First-principles data

With DFT-PBE, we obtain for cubic Mg2Si (space group Fm-3m) a formation energy of -0.16 eV/atom. Measurements on Mg2Si (Fm-3m) find a formation enthalpy of -63.59 kJ/mol (cubic).
With DFT (LDA), we obtain for RuCuAl (space group F-43m) a volume of 15.2 Å³/atom.
Calculations on orthorhombic LiY2Zn8In (space group Pmmm) with PET-MAD-S 1.6 (machine-learned potential) (remark: without LO-TO splitting) yield a highest zone-center phonon of 328 cm-1.
With DFT-HSE06, we obtain for CdPbSeTe (space group P3m1) a theoretical band gap of 1.21 eV.
With SevenNet-0 (machine-learned potential), we obtain for cubic Tb3Al (space group Pm-3m) (under uniaxial strain of +1% in the [111] direction) a volume of 27.3 Å³/atom.
Calculations on orthorhombic ordered Na0.5Li0.5C (space group Imm2) with PBE+D4 yield a lowest optical phonon at the zone centre (negative if imaginary) of 175.3 cm⁻¹.
With PBEsol+D3(BJ), we obtain for rhombohedral BeHg2Mg2Te5 (space group R3m) a formation energy of -0.28 eV/atom.
Calculations on trigonal Ga3AlPSb3 (space group P3m1) with SevenNet-l3i5 (machine-learned potential) yield a bulk modulus of 44 GPa.